First-principles data

[ωB97M-V with measured sublimation enthalpies] reaction MoH2Cp2(g) + 10 H2O2(g) → Mo(s) + 10 CO2(g) + 16 H2(g) (remark: this method missed its lab check): heat of reaction at 298 K (ΔH) = -29.01 eV